* Y4SnN2S [P-6m2]: HSE06 hybrid DFT density of states within about 0.2 eV of the Fermi energy 0.265 states/eV per atom
* Au3AgZn4 [R-3m], at a pressure of 20 GPa: OFR2 density of states within about 0.2 eV of the Fermi energy 0.223 states/eV per atom
* Sc2CuZn3 [R-3m]: GGA-PBEsol density of states within about 0.2 eV of the Fermi energy 0.795 states/eV per atom, Hill-averaged shear modulus GH 54.21 GPa, Young's modulus E in the Hill approximation 137.6 GPa, elastic modulus C11 173.3 GPa, elastic modulus C12 64.74 GPa, elastic modulus C13 58.55 GPa
* Hf5Cd [P4/mmm], +2% [100] uniaxial strain: TM density of states within about 0.2 eV of the Fermi energy 1.164 states/eV per atom, E_strain 3.092 meV atom⁻¹, σ (uniaxial, tension positive) 2.230 GPa
* BaPdZnGa [R3m]: r2SCAN meta-GGA density of states within about 0.2 eV of the Fermi energy 0.493 states/eV per atom, mean Fermi velocity ⟨vF⟩ 5.868 10⁵ m/s, intraband plasma frequency ωp (isotropic average) 4.835 eV, ħω_p,ab 5.715 eV, direction-averaged ρλ 16.43 10⁻¹⁶ Ω m², in-plane ρλ product 12.17 10⁻¹⁶ Ω m²
* ScTiRe4 [F-43m]: r2SCAN meta-GGA density of states within about 0.2 eV of the Fermi energy 0.916 states/eV per atom
* WNi2 [P6/mmm]: WC density of states within about 0.2 eV of the Fermi energy 0.799 states/eV per atom, mean Fermi velocity ⟨vF⟩ 4.137 10⁵ m/s
* PdPb2 [I4/mcm], on the lattice of PdIn2: HSE12s density of states within about 0.2 eV of the Fermi energy 0.352 states/eV per atom
* Co4HfNbSi4 [Cmmm], +0.8% [100] uniaxial strain: rSCAN density of states within about 0.2 eV of the Fermi energy 0.438 states/eV per atom
* W3Ru [Pm-3n]: DFT-LDA density of states within about 0.2 eV of the Fermi energy 1.023 states/eV per atom
* dicalcium cuprate [Immm], lattice fixed to that of Sr2CuO3: GGA-PBEsol density of states within about 0.2 eV of the Fermi energy 0.129 states/eV per atom
* MnP-type nickel monosilicide [Pnma]: HSE06 hybrid DFT (remark: doubtful) density of states within about 0.2 eV of the Fermi energy 0.203 states/eV per atom